Computed values

Ba4ZnAg2Al [C2] was studied in MACE-MPA-0 (machine-learned potential), where its V/N equals 37 Å^3/atom. Within HSE06 hybrid DFT, rocksalt radium oxide is found to have a V/N of 23 Å^3/atom. Within DFT (PBEsol), Fe4Co3MnB4 [Amm2] is found to have a V/N of 9 Å^3/atom. HfTiGe2O8 [I-4] was studied in rSCAN, where its V/N equals 10 Å^3/atom. Within r2SCAN meta-GGA, TiMoRu2 [P4/mmm] is found to have a V/N of 15 Å^3/atom. La3Ag2NiGa2Sn [Cm] was studied in DFT (PBEsol), where its V/N equals 22 Å^3/atom. Ba2CoCuN2 [Pmmm] was studied in MACE-MPA-0 (machine-learned potential), where its V/N equals 19 Å^3/atom. Within rVV10, SnW3Se5Te3 [P3m1] is found to have a V/N of 25 Å^3/atom. Within DFT (PBEsol), Ti4CoIr8Al3 [P4/mmm] (at 8 GPa) is found to have a V/N of 14 Å^3/atom. PdTe2Br6 [P-1] (at 6 GPa) was studied in rVV10, where its V/N equals 27 Å^3/atom. Within EAM (force field), Co4Cu5 [I4/mmm] is found to have a V/N of 11 Å^3/atom. Within r²SCAN+D3(BJ), Si2H6Zn [P2_1/c] is found to have a V/N of 13 Å^3/atom.